Task: estimate the harmonic phonons in HSE06 (as a correction to r2SCAN's) result for SrCd3O4 [R-3m].
Answer: rms vibrational amplitude of strontium along a single axis at 298 K with the HSE06 hybrid functional 0.076 Å and HSE06 Sr-projected mean phonon frequency 159 cm^-1